{"formula": "ordered In₀.₅Al₀.₅P₀.₅As₀.₅", "sg": "P3m1", "case": "(0001) in-plane biaxial strain of -0.75%", "xc": "DFT (PBEsol)", "volume [Å³/atom]": 23.8}